Computed values

r2SCAN+rVV10 predicts that the monoclinic CuAl(001)/cubic RbGeI$_3$(100) interface, lattice match 3 has a shortest interatomic distance across the interface of 2.36 angstrom and an interfacial dipole shift of -0.663 eV.
HSE06 with spin–orbit coupling gives the In$_x$Ga$_{1-x}$As (x = 0.375)/In$_{0.1875}$Al$_{0.1875}$Ga$_{0.625}$As$_{0.4375}$P$_{0.5625}$ heterojunction on In$_{0.25}$Al$_{0.75}$As(001) a CBO (In$_{0.1875}$Al$_{0.1875}$Ga$_{0.625}$As$_{0.4375}$P$_{0.5625}$ − In$_{0.375}$Ga$_{0.625}$As) of 0.582 eV, a VBO (In$_{0.375}$Ga$_{0.625}$As − In$_{0.1875}$Al$_{0.1875}$Ga$_{0.625}$As$_{0.4375}$P$_{0.5625}$) of 0.265 eV, a computed band gap of In$_{0.375}$Ga$_{0.625}$As of 0.764 eV and a computed band gap of In$_{0.1875}$Al$_{0.1875}$Ga$_{0.625}$As$_{0.4375}$P$_{0.5625}$ of 1.61 eV.
r2SCAN+rVV10 gives Fm-3m Ir(111) on P-3m1 CaMg2Sb2(0001) a shortest interatomic distance across the interface of 2.65 angstrom and an interfacial dipole shift of 2.64 eV.
r2SCAN predicts that amorphous GeSiO$_4$/GaN (remark: a learned potential made the glass) has an insulator density of 3.00 g/cc and an ε$_{inf}$ (insulator) of 2.36.
r2SCAN+rVV10 with HSE06 band edges gives monoclinic Zn$_3$Mo$_2$O$_9$(001)/tetragonal Ba$_4$Sb$_2$O(001) a VBO (Zn$_3$Mo$_2$O$_9$ − Ba$_4$Sb$_2$O) of -4.13 eV and a CBO (Zn$_3$Mo$_2$O$_9$ − Ba$_4$Sb$_2$O) of -0.681 eV.
r2SCAN+rVV10 with HSE06 band edges gives P-4m2 InGaP2(100) [zincblende (110)] on Fm-3m ZrO2(110) a VBO (InGaP$_2$ − ZrO$_2$) of 3.24 eV and a CBO (InGaP$_2$ − ZrO$_2$) of 0.0222 eV.
r2SCAN+rVV10 predicts that ZnBe2Se3 (space group Cc) has an adhesion energy per unit area on Ag(001) calculated with r2SCAN+rVV10 of 0.74 J/m2.
r2SCAN+rVV10 gives the orthorhombic NiB(110)/tetragonal CaWO$_4$(001) interface a shortest interatomic distance across the interface of 1.98 angstrom and an interfacial dipole shift of 0.721 eV.
r2SCAN+rVV10 gives the cubic Na(110)/cubic HoRh(110) interface an interface separation energy of 1.14 J/m2, a shortest interatomic distance across the interface of 2.86 angstrom and a V$_{CPD}$ of -0.758 eV.
r2SCAN with HSE06 band edges gives ScTi on amorphous Al2O3 (remark: a learned potential made the glass; doubtful) an E$_F$ − E$_v$ at the interface of 4.83 eV.
In experiments on the interface of SrF2 with InP, the valence band offset is 6.4 eV (in size, (001) face, photoemission) and the conduction band offset is 3.46 eV (in size, (001) face, photoemission). r2SCAN+rVV10 with HSE06 band edges gives cubic InP(111)B/cubic SrF$_2$(111), lattice match 2 a VBO (InP − SrF$_2$) of 3.15 eV and a CBO (InP − SrF$_2$) of -4.54 eV.
r2SCAN+rVV10 predicts that the hexagonal Ti$_2$InN(0001)/cubic AlP(110) interface (remark: this method failed a lab check: work of separation) has an interface separation energy of 3.01 J/m2.